First-principles data

Q: What does r2SCAN+rVV10 on rev-vdW-DF2 geometries give for an ordered monolayer of the carboxylic acid C12H24O2 (R-COOH → RCOO* + ½ H2, R = undecyl) on adsorbate-free Au(111) surface (remark: this kind of calculation missed its lab check; without the herringbone reconstruction)?
A: The surface coverage that minimizes the energy per molecule (out of 3.92, 4.58 and 5.49) is 5.49 molecules/nm².

Task: estimate the r2SCAN with HSE06 band edges result for a Mn_i center in cubic AlP (remark: a lower state may be missing; less sure for a partly filled d or f shell).
Answer: trap level Et − Ev (2+/1+) 1.40 eV, trap depth Ec − Et (2+/1+) 0.88 eV, trap level Et − Ev (1+/0) 1.94 eV and trap depth Ec − Et (1+/0) 0.35 eV